First-principles data

Ba₃NiIr₂O₉ in P6₃/mmc was studied in Meep, on r2SCAN, where its WGP extinction ratio at 248 nm equals 26.9 dB and its TM transmittance of the wire-grid polarizer at 248 nm equals 48 %.
GeVO₄ in Cmmm was studied in Meep, on r2SCAN+U with the gap of HSE06, where its WGP extinction ratio at 248 nm equals 31.9 dB and its TM transmittance of the wire-grid polarizer at 248 nm equals 45 %.